Simulation summary

compound; case; functional; remark; result
InP; indium–phosphorus divacancy, spin-1/2 defect with charge -1 in a roughly C_3v configuration; DD-PBE0 on HSE06 geometries; this charge is never the stable one; "net spin on all the In atoms 0.67 electrons; net spin on all the P atoms 0.33 electrons"
Si; complex of a substitutional indium dopant and an oxygen interstitial, spin-1/2 center with charge 0, near-Cs symmetry; r2SCAN on HSE06 geometries; -; "net spin on all the In atoms 0.13 electrons; net spin on all the O atoms 0.05 electrons; net spin on all the Si atoms 0.82 electrons"
c-In2O3; indium-site manganese, +1 charge state, spin-3/2, at the In site with 6 O neighbors at an average distance of 2.18 Å, near-S6 symmetry; DFT-HSE06; -; "net spin on all the In atoms 0.04 electrons; net spin on all the Mn atoms 3.14 electrons; net spin on all the O atoms -0.18 electrons"